Calculated properties

TaFe₄Al₃(110) slab (P4/mmm, no. 123), slab thickness = 4.1 Å
functional: r2SCAN meta-GGA
average DOS within approximately ±0.2 eV of the Fermi level: 0.512 states/eV per atom
maximum site-projected spin moment: 2.777 μB

LaIr (P63/mmc), (10-10) surface, 3.8 Å film
functional: r²SCAN+SOC
average DOS within approximately ±0.2 eV of the Fermi level: 0.772 states/eV per atom

SnPt3S8 (P2/m), sheet, 3 layers
functional: rVV10
energy of cleavage: 0.46 J/m2

LaU3As4 (Pm-3m)
functional: SevenNet-0 (machine-learned potential)
formation energy: -0.93 eV per atom

SnGe4Si (Cm), (010) surface, 6.1 Å film, hydrogen-capped
functional: DFT (PBEsol)
EA: 3.37 eV

D03 V₃Al(110) slab, slab thickness = 4.2 Å
functional: DFT (PBEsol)
average DOS within approximately ±0.2 eV of the Fermi level: 1.078 states/eV per atom

Sc3Pd2 (P4/mmm), (110) surface, 9.2 Å film
functional: N12
computed band gap: 0.00 eV

K₂Cd₂STe₂ (C2/m, no. 12), neutral interstitial tellurium, 28-atom simulation cell
functional: DD-r²SCANH
computed maximum bandgap in the neighbourhood of the Fermi energy: 2.468 eV
computed energy gap between occupied and unoccupied states: 2.468 eV

VRuNiGa(100) slab (I4̄m2, no. 119), slab thickness = 3.8 Å
functional: r²SCAN+rVV10
average DOS within approximately ±0.2 eV of the Fermi level: 0.667 states/eV per atom

Mg₅In₂Ga (C2/m, no. 12), neutral interstitial magnesium, 32-atom supercell, referenced to the pure elements
functional: r2SCAN meta-GGA
energy of formation: 0.87 eV

Hf₄CoP (P4/mcc, no. 124)
functional: SOGGA
remark: doubtful: it includes the strain energy of another functional's geometry
formation energy: -0.68 eV per atom

BaLaPd₂P₂(112̄0) slab (P3̄m1, no. 164), slab thickness = 8.4 Å
functional: DFT (PBEsol)
specific surface energy: 1.20 J/m2

AgCu₂(110) slab (I4/mmm, no. 139), slab thickness = 3.8 Å
functional: mBEEF
vacuum work function: 4.57 eV

HfIrAl5 (P4/mmm), Nb substituting for Hf, 1 in 4
functional: PET-OMat-S (machine-learned potential)
ΔE_sub: 0.61 eV

HgZnSSe (P2221), (110) surface, 8.1 Å film
functional: DFT (PBEsol)
EA: 4.36 eV

ordered InP₀.₂₅As₀.₂₅Sb₀.₅(112̄0) slab (P3m1, no. 156), slab thickness = 4.4 Å
functional: HISS+SOC
computed band gap: 2.28 eV

Ba₂NiP (R3m, no. 160), lanthanum substituting for barium (site 2 of 2), 1 in every 14 substituted
functional: r2SCAN meta-GGA
average DOS within approximately ±0.4 eV of the Fermi level: 0.611 states/eV per atom

La₂AgAl₇ (P4̄m2, no. 115), neutral vacant aluminum site (site 3 of 5), 40-atom supercell, referenced to the pure elements
functional: PET-OMAD-S (machine-learned potential)
energy of formation: 0.48 eV

Sc₄As₃Te (P6₃/mmc, no. 194), nickel substituting for arsenic (site 1 of 2), 1 in every 18 substituted
functional: DFT (PBEsol)
average DOS within approximately ±0.4 eV of the Fermi level: 0.354 states/eV per atom

Hf6HgBiPb (P-6)
functional: DFT (PBEsol)
remark: doubtful
E_mix (ref. Hf₆HgBi₂ and Hf₆HgPb₂, both P6̄2m): -1.640 meV atom⁻¹

Cs₂Ga₃ (Fmmm, no. 69), neutral vacant gallium site (4-fold site), cesium-rich, 30 atoms/cell
functional: r2SCAN meta-GGA
energy of formation: 1.09 eV

Zr₅Ge₃O (P6₃/mcm, no. 193)
functional: r²SCAN+D3(BJ)-ATM
average DOS within approximately ±0.4 eV of the Fermi level: 0.405 states/eV per atom

Sc5Al3 (I4/mmm), (100) surface, 10.9 Å film
functional: rMS-RPBEl
remark: doubtful: it includes the strain energy of another functional's geometry
specific surface energy: 1.20 J/m2

NiPd7Al8 (R3)
functional: r2SCAN meta-GGA
atomic volume: 14.1 Å^3/atom